First-principles data

compound & symmetry & case & method & remark & result \\
\hline
NH3* dissociation to NH2* + H* on PF3/Ir(111) with 2.9 PF3 species/nm² & - & surface cell area 1.03 nm² & optB88-vdW//rev-vdW-DF2 & the same calculation in rev-vdW-DF2 missed its lab check on clean surfaces' barriers & activation barrier from the adsorbed reactant 1.37 eV; reverse activation barrier from the separately adsorbed products 0.94 eV; energy of the transition state less that on the clean surface, both relative to the gas -0.02 eV \\
cleavage of adsorbed SiHCl3 to adsorbed SiCl3 plus adsorbed H on Ru/Si-terminated CsCl-type RuSi(110) precovered to 6.2 CO per nm² & - & surface cell area 0.97 nm² & r²SCAN+rVV10//rev-vdW-DF2 & the same calculation in rev-vdW-DF2 missed its lab check on clean surfaces' barriers; DFT didn't follow the whole path & activation barrier from the adsorbed reactant 0.29 eV; energy of the transition state relative to the gas-phase reactant -0.37 eV \\
tungsten (W) & Pm-3n & I–vacancy complex, most stable of the nonequivalent W vacancy sites, I neighboring 14 W & RPBE on rescaled r²SCAN geometries & not checked against measurements; the small cell strains the interstitial, raising its energy & binding energy of interstitial I to the vacancy (positive if they attract, without zero-point energy) 10.04 eV; binding energy of interstitial I to the vacancy (positive if they attract, with zero-point energy from r2SCAN) 10.06 eV \\
the reaction N2H4* → NH2NH* + H* on Rh(111) precovered with 2.5 Me-amd per nm² & - & 1.57 nm² cell, Me-amd: N,N'-dimethylacetamidinate & RPBE//rev-vdW-DF2 & not checked against measurements & reaction energy (each species adsorbed separately) -0.09 eV \\
amorphous In-Ga-Zn oxide (In:Ga:Zn = 2:1:1) & - & O atom (of those within 4 Å) whose 1s level changes most at interstitial H (charge -1) & r2SCAN meta-GGA & such values missed their lab check; a learned potential made the glass; some sites aren't minima in HSE06; some sites include a lasting rearrangement of the glass; most sites probably have a lower form & size of the quadrupole coupling C_Q of ¹⁷O (mean over 32 sites) 3.70 MHz; size of the quadrupole coupling C_Q of ¹⁷O (lowest of 32 sites) 1.35 MHz; size of the quadrupole coupling C_Q of ¹⁷O (highest of 32 sites) 5.56 MHz; scatter (1σ) of the size of the quadrupole coupling C_Q of ¹⁷O (over 32 sites) 1.22 MHz; size of the quadrupole coupling C_Q of ¹⁷O (mean over the 6 sites where it's bonded to 2 In and 1 Zn) 4.21 MHz \\
bixbyite indium oxide & Ia-3 & ruthenium on the indium site (Ru_In), In sublattice position coordinated by 6 O atoms, mean separation 2.18 Å, total spin magnetization 2 μB (charge state +1), 1 μB (charge state 0) & HISS & the carrier changes its orbital on the way; a real capture probably passes through an excited state; such barriers missed their lab check, and real ones can be far lower & classical capture barrier from the configuration-coordinate curves (electron capture at charge +1) 0.00 eV; Marcus capture barrier (electron capture at charge +1) 0.00 eV \\
H-terminated Si(001)-(2×1) except at the reaction site & - & reaction BH3(g) → BH2* + H* (dissociative adsorption) at the two atoms of one dimer (bare Si and bare Si), 2.36 nm² surface cell & RPBE//r²SCAN+rVV10 & r2SCAN+rVV10 missed its lab check on barriers; a higher saddle may lie on the way; the saddle covers only a later part of the step; the saddle covers only part of the step & reverse barrier 0.07 eV \\
SiO2 on (11-20)-oriented SiC (4H polytype) & - & O atom (bonded to 2 Si at 1.61 Å with an angle of 164°; 2.0 Å from the defect's centre; 4.1 Å into the amorphous SiO2 from the interface) at an O vacancy (charge 0; 4.4 Å into the amorphous SiO2 from the interface) in a stack & HSE06 hybrid DFT & one small model of the interface & intrinsic-atomic-orbital (IAO) charge of O (ground state) -0.93 e \\
InAl3As4 & P-43m & Ir on In's site, an ordered alloy & HSE06 hybrid DFT & spin-orbit coupling matters here, and is left out; less sure for a partly filled d or f shell & transition level above valence band (+1/0) 0.77 eV; transition level below conduction band (+1/0) 1.38 eV; transition level above valence band (0/-1) 1.13 eV; transition level below conduction band (0/-1) 1.02 eV \\
cubic yttrium oxide & - & calcium-hafnium pair (Ca_Y–Hf_Y), charge -1, spin 1/2, on the Y site with 6 O at a mean 2.28 Å and the Y site with 6 O at a mean 2.28 Å, about C1 symmetry, nucleus: Y with 6 O at 2.24 to 2.39 Å, 3.8 Å from the atom with the most spin & PBEsol on HSE06 geometries & hardly checked against measurements for such a metal; the orbital term is left out, and may be large; the isotropic part lacks core polarization & isotropic ⁸⁹Y hyperfine coupling a -23.5 MHz; axial ⁸⁹Y hyperfine coupling b (A∥ = a + 2b) -2.35 MHz \\
GaMe3 adsorbed on hydroxylated monoclinic ZrO2(001), with 7.5 bridging OH per nm² & - & intact molecule, surface coverage 0.93 nm^-2 & ωB97M-V//r²SCAN+rVV10 & not checked against measurements & adsorption energy (negative if bound) -1.16 eV \\
amorphous indium gallium oxide with an atomic In:Ga ratio of 2:1 & - & O atom (bonded to 1 In and 2 Ga; 2.90 Å from the defect) at an O vacancy holding one H (charge -1; as H on metal; the missing O was bonded to 1 In and 2 Ga; nearest metals Ga at 1.8 Å, Ga at 2.0 Å, In at 2.4 Å, Ga at 2.8 Å and In at 3.1 Å) & r2SCAN meta-GGA & not checked against measurements; a learned potential made the glass; it may ionize in a larger cell; metals trap two of the electrons, and in HSE06 such forms are almost never as stable as charge +1; without the cell's charged background, about 0.2 eV higher per unit of positive charge; with the core hole its sign may differ & initial-state O 1s binding-energy shift (relative to its element's mean in the defect-free film) -0.33 eV; initial-state O 1s binding-energy shift (relative to the same atom without the defect) 0.01 eV \\